DFT results

## AuZnRhSc (Pmmm, no. 47)
r²SCAN+SOC results
average DOS within approximately ±0.2 eV of the Fermi level: 0.450 states/eV per atom
Fermi velocity averaged over the Fermi surface: 4.854 10⁵ m/s

## ZrCdCu (P-6m2)
r²SCAN+rVV10 results
average DOS within approximately ±0.2 eV of the Fermi level: 0.538 states/eV per atom
Fermi velocity averaged over the Fermi surface: 4.585 10⁵ m/s
direction-averaged Drude plasma frequency: 4.575 eV
intraband plasma frequency ωp (E ∥ ab): 2.681 eV
Drude ħω_p (c-axis component): 6.958 eV
(ρλ)_avg over directions: 12.80 10⁻¹⁶ Ω m²

## GaBNSb (P3m1, no. 156)
r2SCAN results
average DOS within approximately ±0.2 eV of the Fermi level: 0.112 states/eV per atom
intraband plasma frequency ωp (E ∥ ab): 3.006 eV
(ρλ)_avg over directions: 42.47 10⁻¹⁶ Ω m²
in-plane ρλ product: 34.50 10⁻¹⁶ Ω m²

## IrBaSiO6 (P312, no. 149), -1% uniaxial strain along [11-20]
vdW-DF-C09 results
average DOS within approximately ±0.2 eV of the Fermi level: 0.664 states/eV per atom
DOS spin polarization near EF: 28.61 %
largest local magnetic moment (spin contribution): 0.600 μB